First-principles data

[r²SCAN] Na2KCl3 in Immm: minimum optical phonon frequency ω_min at the Γ point (imaginary modes negative) = 72.11 1/cm
[GGA-PBEsol] Na3CaBiSe4 in P-43m (remark: doubtful): minimum optical phonon frequency ω_min at the Γ point (imaginary modes negative) = 38.23 1/cm
[SevenNet-0 (machine-learned potential)] Zn3CdO4 in Imm2: minimum optical phonon frequency ω_min at the Γ point (imaginary modes negative) = -157.9 1/cm
[PET-OMAD-S (machine-learned potential)] 1T-palladium ditelluride, under biaxial strain of -3% in the (0001) plane: minimum optical phonon frequency ω_min at the Γ point (imaginary modes negative) = 72.31 1/cm
[GGA-PBEsol] L10 iron platinum in P4/mmm: minimum optical phonon frequency ω_min at the Γ point (imaginary modes negative) = 167.3 1/cm
[GGA-PBE] C in Fd-3m, +0.75% biaxial strain in the (111) plane: minimum optical phonon frequency ω_min at the Γ point (imaginary modes negative) = 1266 1/cm, average electronic part of the relative permittivity = 5.882, n_avg (long-wavelength limit, mean over directions) = 2.425, n_e − n_o = -0.019; vs measured: unstrained C (diamond, Fd-3m): electronic permittivity 5.5 (300 K), refractive index 2.42 (at 514.5 nm); unstrained C (graphite, P63/mmc): size of the birefringence 0.5 (single crystal)
[PET-OMat-S (machine-learned potential)] AlZn2Pt3 in P4/mmm: minimum optical phonon frequency ω_min at the Γ point (imaginary modes negative) = 50.31 1/cm
[GGA-PBEsol] Mg2PCl in R3m: minimum optical phonon frequency ω_min at the Γ point (imaginary modes negative) = 67.63 1/cm
[GGA-PBEsol] NaRbH2O2 in Pm, -2% uniaxial deformation along [001]: minimum optical phonon frequency ω_min at the Γ point (imaginary modes negative) = -204.2 1/cm, average electronic part of the relative permittivity = 2.352
[PET-MAD-S 1.6 (machine-learned potential)] HfSiO4 (hafnium silicate) in F-43m: minimum optical phonon frequency ω_min at the Γ point (imaginary modes negative) = -35.39 1/cm
[PET-MAD-S 1.6 (machine-learned potential)] Ir3LaSi2 in P6/mmm: minimum optical phonon frequency ω_min at the Γ point (imaginary modes negative) = 68.48 1/cm
[MACE-MPA-0 (machine-learned potential)] MoTi2NbN4 in P4/mmm: minimum optical phonon frequency ω_min at the Γ point (imaginary modes negative) = -72.36 1/cm
[GGA-PBE] CaGa2P2 in P63/mmc, +1.6% biaxial strain in the (0001) plane: minimum optical phonon frequency ω_min at the Γ point (imaginary modes negative) = 56.27 1/cm
[PET-MAD-S 1.6 (machine-learned potential)] Ta2HfN3 in P-3m1: minimum optical phonon frequency ω_min at the Γ point (imaginary modes negative) = 91.82 1/cm
[PET-OMat-S (machine-learned potential)] WPt3 in I4/mmm, -0.75% biaxial strain in the (001) plane: minimum optical phonon frequency ω_min at the Γ point (imaginary modes negative) = 105.9 1/cm
[GGA-PBE] SnO2 (tin dioxide) in P6222, keeping the TiO2 lattice: minimum optical phonon frequency ω_min at the Γ point (imaginary modes negative) = -155.0 1/cm, average electronic part of the relative permittivity = 3.136, n_avg (long-wavelength limit, mean over directions) = 1.771, n_e − n_o = 0.025; vs measured: unstrained SnO2 (P42/mnm): electronic permittivity 4.1 (approximate value), refractive index 1.997 (at 589 nm); unstrained SnO2 (cassiterite (tetragonal), P42/mnm): size of the birefringence 0.096
[GGA-PBEsol] Hg3SSe2 in I-4m2, on the lattice of Cd3SSe2: minimum optical phonon frequency ω_min at the Γ point (imaginary modes negative) = 15.95 1/cm
[GGA-PBE] wurtzite cadmium sulfide, under biaxial strain of -0.8% in the (0001) plane: minimum optical phonon frequency ω_min at the Γ point (imaginary modes negative) = 44.57 1/cm
[GGA-PBEsol] Hg2STe in P-4m2: minimum optical phonon frequency ω_min at the Γ point (imaginary modes negative) = 19.60 1/cm
[MACE-MPA-0 (machine-learned potential)] KLaSi4 in Pmmm: minimum optical phonon frequency ω_min at the Γ point (imaginary modes negative) = -93.02 1/cm
[GGA-PBEsol] ZnMgO2 in Cm, under biaxial strain of -0.75% in the (001) plane: minimum optical phonon frequency ω_min at the Γ point (imaginary modes negative) = 105.7 1/cm, average electronic part of the relative permittivity = 3.734, n_avg (long-wavelength limit, mean over directions) = 1.932
[rVV10] Hf2ZrSSe5 in P3m1, -0.5% uniaxial deformation along [0001]: minimum optical phonon frequency ω_min at the Γ point (imaginary modes negative) = 19.09 1/cm
[MACE-MPA-0 (machine-learned potential)] LaC6 in P63/mmc: minimum optical phonon frequency ω_min at the Γ point (imaginary modes negative) = 45.26 1/cm
[PET-OMat-S (machine-learned potential)] Sn2Au2CuAg3 in Amm2: minimum optical phonon frequency ω_min at the Γ point (imaginary modes negative) = 35.13 1/cm